Within PBE, a sheet of BiTaSe4 (-1% uniaxial strain in its plane, at right angles to a shortest lattice vector) is found to have a calculated energy band gap of 0.00 eV.

Within rev-vdW-DF2, CoCdO2 (P4/mmm, no. 123) is found to have a calculated energy band gap of 0.00 eV.

Within PBE, PbAu2BaO4 (C2/m, no. 12) (biaxially strained by -0.75% in the (001) plane) is found to have a near-Fermi-level density of states (DOS, window half-width ≈ 0.2 eV) of 0.165 states/eV per atom, a ΔE vs. the undeformed cell of 0.616 meV/atom and an average in-plane normal stress (+ tensile, − compressive) of -0.711 GPa.

Ta3Nb4C7 (C2/m) was studied in PBE, where its mean atomic volume equals 11.3 Å^3/atom.

MgLi2Sb (P4/mmm, no. 123) (lattice fixed to that of Li2MgBi) was studied in PET-OMAD-S (machine-learned potential), where its frequency of the lowest Γ-point optical mode (negative values denote imaginary frequencies) equals 119.8 cm-1.

Within PBE, ZrHfO4 (C2) is found to have a mean atomic volume of 30.6 Å^3/atom.

Mg5PbS3Se3 (Cm, no. 8) (pressurized to 2 GPa) was studied in r2SCAN, where its unit-cell parameter a equals 14.88 Å, its lattice constant b equals 4.127 Å, its cell length c equals 9.978 Å, its volumetric mass density equals 3.648 g cm⁻³, its average nearest-neighbor distance ⟨dNN⟩ equals 2.476 Å and its minimum first-shell distance around Se equals 2.505 Å.

Within PBE, In6AlSb7 (R3) is found to have an E_f of -0.13 eV atom⁻¹.